Calculated properties

Compound; Symmetry; System; Method; Remark; Result
bare Ru(0001); -; "surface Ru atom (bonded to 9 Ru, and to S of the adsorbate; level with the adsorbate-free surface's top heavy atom; one of 2 alike) beside intact adsorbed HexSH, coverage 0.99 per nm²"; r²SCAN+rVV10; at best metastable, as a reacted form is lower; "shortest Ru–Ru bond 2.62 angstrom; longest Ru-Ru bond distance 2.75 angstrom; surface–adsorbate Ru–S bond length 2.30 angstrom"
gas-phase oxidative addition of SiH2Cl2 to RhH(CO)3 to form RhH(SiH2Cl)Cl(CO)3; -; -; ωB97X-D3(BJ); -; "ΔS_rxn at 298 K and 1 bar -166.6 J/(mol K); zero-point vibrational energy contribution to the heat of reaction 6.5 kJ mol⁻¹"
bare a-InGaZnO4; -; "F atom (bonded to C; F-C 1.33 Å; one of 3 alike) of intact adsorbed hexafluoroacetylacetone (enol), adsorption density 0.86 nm⁻²"; HSE06 ΔSCF on r²SCAN+rVV10 geometries; "its lab check passed, but had no case like this; one small patch, and a learned potential made the glass; at best metastable, as a reacted form is lower; a bond of the surface opens"; F 1s BE (vs. E_vac of the adsorbate-free surface, one-point calibration to experiment) 694.23 eV
methylated a-SiO2 representing SiOCH, with surface densities of 2.8 nm⁻² for Si-CH3 and 1.4 nm⁻² for OH; -; "reaction C-H* + RuO4 → C-(RuO4·H)* at a full inhibitor layer of acetic acid (bound by AcOH + OH* → C2H3O2* + H2O; 0.7 per nm²), 1.45 nm² supercell"; r²SCAN+rVV10; "one patch of a glass that a learned potential made; the slab may have a lower form"; "H–O distance between the reacting atoms in the transition state 1.13 angstrom; O–C distance between the reacting atoms in the transition state 2.29 angstrom; C–H distance between the reacting atoms in the transition state 1.46 angstrom"
gas-phase reaction MnCp(C2H4)(CO)2 → MnCp(CO)2 + C2H4; -; -; a collision-limit estimate on ωB97M(2)//PBE0-D3(BJ); "not checked against measurements; far from the other functionals; a ground state's spin is unsure"; "upper-limit estimate of log10(k_∞ / s⁻¹) at T = 200 °C -5.8; upper-limit estimate of log10(k_∞ / s⁻¹) at T = 300 °C -1.3; upper-limit estimate of log10(k_∞ / s⁻¹) at T = 400 °C 1.8"
CuAu-I AlGaAs2; -; substitutional Na impurity at the Ga site, alloy with an ordered atomic arrangement; r²SCAN with HSE06 band edges; -; "trap level E_t − E_v (−2/−1) 0.58 eV; trap depth E_c − E_t (−2/−1) 1.27 eV"
the gas-phase dissociative ionization e⁻ + PbS → Pb + S⁺ + 2 e⁻; -; -; CCSD(T)//ωB97X-D3(BJ); "not checked against measurements; an atom's spin-orbit lowering may be too small"; thermodynamic threshold (T = 0 K) 14.06 eV
polar orthorhombic (Pca21) ZrO2 with Sr on 3.12% of the cation sites and compensating vacancies on 1.56% of the O sites; -; (111) film at +1% biaxial strain, one quasi-random Zr31SrO63 cell, uniform polarization reversal with the polar and spacer layers swapping roles; GGA-PBEsol; "the same calculation in r2SCAN+rVV10 missed its lab check; real films switch at far lower fields"; "intrinsic coercive field from the maximum slope of the switching path, forward 8.0 MV/cm; intrinsic coercive field for backward switching, from the steepest slope of the energy path 7.4 MV/cm"
IrAl; Pm-3m; interstitial Ir; RPBE + defect scattering theory; "not checked against measurements; a host atom left its site as it relaxed; spin-orbit coupling would change it"; specific residual resistivity (dilute limit) 68.8 μΩ cm per at.%
bare (0001)-oriented cobalt surface; -; S atom (bonded to H and C, and to 2 Co of the surface) of intact adsorbed MeSH, adsorption density 1.19 nm⁻²; PBEsol ΔSCF on r²SCAN+rVV10 geometries; "its lab check passed, but had no case like this; at best metastable, as a reacted form is lower"; S 2p3/2 core-level binding energy relative to E_F (calibrated against one experimental peak) 163.91 eV
the reaction SiBr3I* → SiBr3* + I* on Si-terminated tetragonal MoSi2(112); -; -; harmonic transition-state theory on optB88-vdW//rev-vdW-DF2; the same calculation in rev-vdW-DF2 missed its lab check on barriers; "base-10 logarithm of the per-site reverse rate constant in s⁻¹ at 300 °C and unit coverages -1.6; log10 of the reactive sticking coefficient at 300 °C 0.0"
O vacancy binding two H atoms in amorphous Ga-Zn-O (Ga:Zn = 1:2); -; -; HISS; "a learned potential made the glass; not checked against measurements"; "site-to-site variation (standard deviation) of the +2/0 defect level 0.38 eV; SD of the (+2/0) CTL over sites, with any downhill hop taken in both charge states 0.37 eV"
slab model of the monoclinic HfO2 (-111) surface (P21/c, free-standing, 3 cation layers); -; clean slab; r²SCAN+rVV10; "not checked against measurements; the k-mesh can miss a band edge"; E_ea relative to the bulk conduction-band edge (mean of both sides) 2.71 eV
S substituting for Ni at the coincidence interface of Pnma NiSi(010) with Ta-terminated WC-type TaN(0001); -; one impurity atom per 1.42 nm², near-coincidence match of 5:19 surface cells, in-plane rotation 7.4°, misfit accommodated by straining TaN 3.5% and -3%; RPBE; "not checked against measurements; an idealized interface, with no sites tried inside the TaN"; lowest segregation energy, referenced to a substitutional site in bulk NiSi (negative values favour segregation) -2.47 eV
the gas-phase ion-pair formation e⁻ + CrF5 → CrF4⁺ + F⁻ + e⁻; -; -; ωB97M-V//ωB97X-D3(BJ); not checked against measurements; thermodynamic threshold (T = 0 K) 9.86 eV
amorphous In-Zn-O with In:Zn = 1:3; -; "O atom (bonded to 2 In and 2 Zn; 2.87 Å from the defect) at an O vacancy (charge 0; the missing O was bonded to 2 In and 2 Zn; nearest metals In at 1.4 Å, Zn at 2.1 Å, In at 2.7 Å, Zn at 3.2 Å and Zn at 3.3 Å)"; HSE06 on r²SCAN geometries; "such values missed their lab check; a learned potential made the glass; includes a lasting rearrangement of the glass"; ¹⁷O QCC (C_Q) 3.53 MHz